At the transition-state theory on HSE06-D3(BJ)//r2SCAN+rVV10 level, the reaction [C2H3O2]* + Mo(PhEt)2 → [C2H3O2]Mo(PhEt)* + PhEt (Mo(PhEt)2 = bis(ethylbenzene)molybdenum) at a full inhibitor layer of acetic acid (bound by AcOH + OH* → C2H3O2* + H2O; 3.4 per nm²), less one molecule per cell, on amorphous SiO2 with 4.1 OH per nm² (1.45 nm² cell, gas at 10 Pa) (remark: not checked against measurements; a structure isn't fully relaxed; from a constrained structure, not a true saddle; one patch of a glass that a learned potential made; the constraint may raise the top; the products lie above the transition state; the slab has a lower form; with estimated vibrations) shows a Arrhenius activation energy of the reaction from the adsorbed state (250 °C) of 1.82 eV and a log10 of the rate constant of the reaction from the adsorbed state in s⁻¹ (250 °C) of -4.8.
At the transition-state theory on HSE06-D3(BJ)//r2SCAN+rVV10 level, the reaction N-H* + MoO2Cl2 → N-MoO2Cl* + HCl at a full inhibitor layer of 2,2,6,6-tetramethyl-3,5-heptanedione (enol) (bound by Hthd + NH2* → C11H19O2* + NH3; 1.7 per nm²), less one molecule per cell, on NH2/NH-terminated amorphous Si3N4 (4.3 NH2/nm², 4.3 NH/nm²) (1.16 nm² surface unit cell, gas-phase pressure of 10 Pa) (remark: not checked against measurements; its edge-sharing tetrahedra may be unusually reactive; one patch of a glass that a learned potential made; the reference layer relaxed to a lower form; the slab has a lower form; with estimated vibrations) shows a Arrhenius activation energy of the reaction from the adsorbed state (400 °C) of 1.07 eV, a log10 of the rate constant of the reaction from the adsorbed state in s⁻¹ (400 °C) of 5.2, a log10 of the reverse rate constant in s⁻¹ (400 °C) of 10.3, a Arrhenius activation energy of desorption of the gaseous product (400 °C) of 0.39 eV, a log10 of the rate constant of desorption of the gaseous product in s⁻¹ (400 °C) of 12.2 and a log10 of the reaction probability per collision (400 °C) of -2.1.